formula; space group; system; method; remark; result
Cu (copper); #225; H_i at the pure edge dislocation, b = (1/2)⟨110⟩,, Burgers vector 1/2⟨110⟩, line along ⟨112⟩, glide plane (111), one defect per 8.7 Å of line; GGA-PBEsol; -; "distance from H to its nearest atom (at the core) 1.78 Å; Löwdin charge of H (at the core) -0.35 e; distance of its best site from the core's centre 5.8 Å; excess Voronoi volume of its best site in the clean core 4.5 %"
Ru (ruthenium); #194; H in an interstitial site at an edge ⟨a⟩ dislocation on the basal plane, Burgers vector 1/3⟨11-20⟩, line along ⟨1-100⟩, glide plane (0001), one defect per 9.3 Å of line; GGA-PBEsol; -; "distance from H to its nearest atom (at the core) 1.88 Å; Löwdin charge of H (at the core) -0.14 e; distance of its best site from the core's centre 2.0 Å; excess Voronoi volume of its best site in the clean core 5.3 %"
GaN; P63mc; H on N's site at the threading mixed (a+c) dislocation, Burgers vector 1/3⟨11-23⟩, line along [0001], glide plane (1-100), lowest core structure found, one defect per 10.4 Å of line; r2SCAN meta-GGA; -; "distance from H to its nearest atom (at the core, charge +2) 1.67 Å; Löwdin charge of H (at the core, charge +2) -0.11 e; distance of its best site from the core's centre (charge +2) 4.7 Å; excess Voronoi volume of its best site in the clean core (charge +2) 3.2 %"
SiC; F-43m; interstitial H at the C core of the Lomer edge dislocation, Burgers vector 1/2⟨110⟩, line along ⟨110⟩, glide plane (001), core structure: 5/7 ring, one defect per 12.3 Å of line; r2SCAN meta-GGA; the crystal between the cell's cores is strongly sheared; "distance from H to its nearest atom (in the bulk, charge +1) 1.11 Å; Löwdin charge of H (in the bulk, charge +1) 0.27 e"
W (tungsten); #229; mixed 1/2⟨111⟩ dislocation (character angle 71°) with an H interstitial, Burgers vector 1/2⟨111⟩, line along ⟨111⟩, glide plane (110), one defect per 8.2 Å of line; GGA-PBEsol; -; "distance from H to its nearest atom (in the bulk) 1.83 Å; Löwdin charge of H (in the bulk) -0.12 e"
Ge (germanium); #227; interstitial hydrogen atom at a 30° Shockley partial dislocation, Burgers vector 1/6⟨112⟩, line along ⟨110⟩, glide plane (111), core structure: glide set, with its core atoms paired along the line, one defect per 16.1 Å of line; r2SCAN meta-GGA; -; "distance from H to its nearest atom (in the bulk, charge +1) 1.66 Å; Löwdin charge of H (in the bulk, charge +1) -0.07 e"
AlN (aluminum nitride); #186; H_i at a perfect screw dislocation on the basal plane, Burgers vector 1/3⟨11-20⟩, line along ⟨11-20⟩, core structure: shuffle set, in the middle of a six-membered ring, one defect per 12.4 Å of line; r2SCAN meta-GGA; -; "distance from H to its nearest atom (in the bulk, charge +1) 1.01 Å; Löwdin charge of H (in the bulk, charge +1) 0.24 e"
Pd; Fm-3m; interstitial H at the 1/2⟨110⟩ edge dislocation, Burgers vector 1/2⟨110⟩, line along ⟨112⟩, glide plane (111), one defect per 9.5 Å of line; GGA-PBEsol; -; "distance from H to its nearest atom (at the core) 1.84 Å; Löwdin charge of H (at the core) -0.11 e; distance of its best site from the core's centre 5.3 Å; excess Voronoi volume of its best site in the clean core 4.9 %"
Co (cobalt); #194; H interstitial at the 1/3⟨11-20⟩{1-100} edge dislocation, Burgers vector 1/3⟨11-20⟩, line along [0001], glide plane (1-100), one defect per 8.2 Å of line; RPBE; -; "distance from H to its nearest atom (at the core) 1.79 Å; Löwdin charge of H (at the core) -0.28 e; Hirshfeld moment of H (at the core) 0.02 μB; distance of its best site from the core's centre 2.6 Å; excess Voronoi volume of its best site in the clean core 8.2 %"